DFT results

Q: What does DFT (r2SCAN) give for CsHf2N3 (P-3m1, No. 164)?
A: The density ρ is 9.64 g/cm3, the decomposition energy ΔEd (compound minus competing phases) is 4 meV per atom and the cohesive energy per atom is 6.10 eV atom⁻¹.

Q: What does DFT (r2SCAN) give for the (011) surface of Ni26Pt5AuGe29Si2B (Pm) (remark: on the Ge7B side of (011), with the saddle 0.30 eV below the gas)?
A: The energy barrier for dissociating gaseous H2O on the surface (r²SCAN) is 0.00 eV.

Q: What does an optimally tuned hybrid with spin-orbit coupling give for ScH2I (Pcca, No. 54)?
A: The calculated band gap Eg is 2.43 eV.

Task: estimate the DFT (r2SCAN) result for OsSbS (Pbca, No. 61).
Answer: high-frequency dielectric constant ε∞ (r2SCAN) 16.14